Computed values

| formula | symmetry | case | method | remark | result |
|---|---|---|---|---|---|
| monoclinic CaFeO2Cl | #12 | neutral Fe vacancy, 30-atom cell | HSEsol | not the ground state | theoretical maximum bandgap in the neighbourhood of the Fermi energy 0.766 eV; theoretical energy of the lowest unoccupied state relative to the highest occupied state 0.766 eV; total spin moment ms of the cell 22 Bohr magnetons; maximum local spin moment 3.928 Bohr magnetons |
| cubic ZrBi | #198 | neutral Bi-on-Zr antisite, 32-atom cell, Zr-rich | SevenNet-l3i5 (machine-learned potential) | - | defect formation enthalpy ΔHf 2.06 eV |
| CaRuBi2O8 | P2/m | N substituting for O (site 1 of 3), 1 in 16 | DFT-r2SCAN | - | density of states N(E) averaged over approximately EF ± 0.4 eV 0.443 states/eV per atom |
| rhombohedral AlB3As4 | #160 | substitutional Si on the As site (site 4 of 4), 1 in 16 | SevenNet-0 (machine-learned potential) | - | substitution energy 0.75 eV |
| tetragonal Cs2HfBrCl4I | #107 | - | DFT (LDA) | doubtful | electron effective mass m* 1.65 mₑ |
| monoclinic Ti3CN2 | #11 | substitutional Ge on the C site, 1 in 4 | DFT-r2SCAN | - | density of states N(E) averaged over approximately EF ± 0.4 eV 0.380 states/eV per atom |
| tetragonal Ti2Pt | #139 | - | EAM (force field) | - | Voigt–Reuss–Hill shear modulus 29.07 GPa; VRH-averaged elastic modulus E 81.83 GPa; elastic stiffness coefficient c11 154.7 GPa; elastic stiffness coefficient c12 139.3 GPa; elastic stiffness coefficient c13 148.9 GPa; elastic stiffness coefficient c33 158.1 GPa |
| SrAl2Te4 | P4/nbm | (100) surface, 12.3 Å film | BLYP | - | theoretical Eg (direct) 1.849 eV |
| TaMo3S4Se4 | Pm | sheet, 1 layer | rev-vdW-DF2 | doubtful | work function φ 5.48 eV |
| BaMg5Ga2 | Immm | neutral Mg vacancy (9-fold site), 32-atom cell, from the pure elements | vdW-DF-cx | doubtful: it includes the strain energy of another functional's geometry | defect formation enthalpy ΔHf 1.39 eV |
| tetragonal Rb2KTeH | #123 | neutral Te vacancy, 40-atom cell | DD-RSH-CAM | - | theoretical maximum bandgap in the neighbourhood of the Fermi energy 2.327 eV; theoretical energy of the lowest unoccupied state relative to the highest occupied state 1.691 eV |
| trigonal CaMg8Y3 | #156 | substitutional La on the Y site (next to 3 Ca, 12 Mg and 1 Y), 1 in 9 | TASK | - | density of states N(E) averaged over approximately EF ± 0.4 eV 0.656 states/eV per atom |